aqueous [SeO3]²⁻ ion, S = 0 state in trigonal-pyramidal geometry
functional: ωB97M-V/SMD//B3LYP-D4 with no outer waters
q_IAO(Se): 1.62 e
mean intrinsic atomic orbital (IAO) charge per oxo group: -1.21 e